Computed values

hydroxylated α-cristobalite SiO₂(101) (single silanols, 4.9 OH/nm²), band of the bend of OH bonded to Si (mixed with the bend of OH bonded to Hf and Si; one mode per cell) at the reacting site after the step Hf-O-H* + Ti(OMe)4 → Hf-O-Ti(OMe)3* + MeOH (earlier: HfCl4 binds at O-H and loses Cl as HCl, then H2O replaces the grafted group's Cl with OH, releasing HCl (three times)), 1.6 nm² supercell by r2SCAN+rVV10 (remark: such values missed their lab check in r2SCAN+rVV10; the product may have lower forms) -> harmonic vibrational wavenumber ν̃ 1080 1/cm